ZnNaP (P-6m2, No. 187) | r2SCAN | C13 3.90 GPa | C33 56.46 GPa | C44 7.15 GPa | Hill-averaged Poisson ratio 0.279
CuAgPdO4 (Imma, No. 74) | MACE-MPA-0 (machine-learned potential) | average volume per atom 12.4 Å3/atom
ZrIr3Ge2Si2 (Pm) | mBEEF | DOS near EF (about ±0.2 eV) 0.427 states/eV per atom
MgHfBi (P4/nmm) | LAK | average volume per atom 25.0 Å3/atom
SnAg2S2Te (Cmc21, No. 36) | HSE06 | computed smallest direct gap 1.197 eV
MnFe2PtNi2 (Pmmm) | PBEsol+DMFT | maximum dynamically screened moment of a d shell in the paramagnetic state 3.332 μ_B | largest instantaneous d-shell magnetic moment 3.546 μ_B
C12H14N4O6Hg (P-1, No. 2) | GW (G0W0 from HSE06) | computed energy band gap 5.19 eV
PbMgRbCs (Ama2, No. 40) | HSE12s | computed smallest direct gap 0.333 eV
Ni7Si (Fm-3m, No. 225) | PBEsol | DOS near EF (about ±0.2 eV) 1.267 states/eV per atom | spin polarization near EF -63.68 % | max. atomic spin moment ms 0.595 μ_B | G_Hill 98.82 GPa | VRH Young's modulus 259.8 GPa | C11 313.7 GPa
Cu2Y2Se (P-6m2, No. 187) | LDA | DOS near EF (about ±0.2 eV) 0.584 states/eV per atom
inverse perovskite SnCa3O, +0.75% biaxial strain in the (110) plane | OFR2 | strain energy 0.655 meV/atom | average of the two in-plane principal stresses (tension taken as positive) 1.097 GPa
HgAsSb (P3m1, No. 156) | vdW-DF3-opt1 | C44 16.06 GPa | Hill-averaged Poisson ratio 0.287 | polycrystalline P-wave velocity 2.474 km s⁻¹ | polycrystalline transverse sound velocity 1.353 km s⁻¹ | Debye temperature derived from elastic moduli 151.8 K